Calculations on MoNbCN [P21/m] (on the lattice of TiNbCN) with HISS yield a computed VBM–CBM gap of 0.0 eV.
Calculations on D019 WIr₃ with DFT (r2SCAN) yield a computed VBM–CBM gap of 0.0 eV.